Computed values

Within PBEsol, Si substituting for Ge in K4Au7Ge2 [R-3m] (1 in 4) is found to have a density of states within about 0.4 eV of the Fermi level of 0.238 states/eV per atom.
A neutral Ga monovacancy (site 3 of 3) in monoclinic Al$_3$Ga$_3$N$_5$P [#8] (36-atom supercell) was studied in r2SCAN, where its mean outward shift of the defect site's first shell of neighbours equals 0.312 Å and its largest shift of a host atom equals 0.318 Å.
Within r2SCAN, orthorhombic O$_4$ScVZn [#74] is found to have a lattice constant a of 5.877 Å, a lattice constant b of 6.151 Å and a lattice constant c of 8.625 Å.
The (101) surface of Sc2HfIn3 [P4/mmm] (9.2 Å film) was studied in PET-OMAD-S (machine-learned potential), where its surface energy equals 1.42 J/m2.
Within PET-MAD-S 1.6 (machine-learned potential), a (110)-oriented surface of tetragonal Al$_3$Ru$_2$Zn [#123] (thickness t = 8.8 Å) is found to have a surface energy of 1.86 J/m2.
A (110)-oriented surface of cubic AgPdZn$_2$ [#225] (thickness t = 4.3 Å) was studied in r2SCAN+D3(BJ), where its calculated band gap equals 0.00 eV.
A neutral Ni vacancy (site 2 of 4) in TiNi9Si2 [P4/mmm] (48-atom cell, from the pure elements) was studied in r2SCAN, where its formation energy equals 1.59 eV.
A neutral Fe vacancy in LiTl2FeF6 [Fm-3m] (40-atom cell) was studied in GW (G0W0@HSE06), where its calculated widest gap near the Fermi level equals 2.960 eV and its calculated gap between filled and empty levels equals 2.960 eV.